1. α-cristobalite SiO₂(101) with single silanols (one OH per surface Si) at 4.9 per nm², reaction O-MoCl4* + AlMe3 → O-MoMeCl3* + AlMe2Cl (ligand swap with a co-reactant; following O-H* + MoCl5 → O-MoCl4* + HCl; the grafted Mo is bonded to one O of the surface), 1.63 nm² cell: HSE06-D3(BJ)//r2SCAN+rVV10 with a CCSD(T) cluster correction (remark: not checked against measurements; no saddle was found; the barrier from the intact adsorbed state is unknown) ΔE‡_overall, largest rise from any state to a subsequent one, desorption step included 0.24 eV
2. diffusion of N toward the bulk at the Al/Sc-terminated Al₃Sc(111) surface, 1.1 N atoms/nm², from its most stable site up to 2.15 Å deep to that 2.15 to 4.3 Å deep: BEEF-vdW on rescaled rev-vdW-DF2 geometries (remark: not checked against measurements) energy barrier for the entire pathway, neglecting zero-point vibrational energy 1.33 eV
3. inward diffusion of N at the Rh(111) surface, the most weakly bound atom of an adsorbed layer of 10.6 N atoms/nm² (6 per cell), with the others left on the surface, from its most stable site on the surface to that up to 2.15 Å deep: r2SCAN+rVV10 on rescaled rev-vdW-DF2 geometries (remark: not checked against measurements; the slab may have a lower magnetic state; metastable, as a structure with two adatoms bonded lies lower; the saddle leads to a state with a displaced host atom) energy barrier for the entire pathway, neglecting zero-point vibrational energy 1.06 eV
4. inward diffusion of O at the Si-terminated IrSi(011) surface, axes b < a < c, 1.3 O atoms/nm², from its most stable site on the surface to that up to 2.15 Å deep: rev-vdW-DF2 (remark: not checked against measurements) energy barrier for the entire pathway, neglecting zero-point vibrational energy 2.63 eV, change in the energy barrier on including zero-point energy -0.01 eV, ν_0(300 °C) 4.1e+12 s⁻¹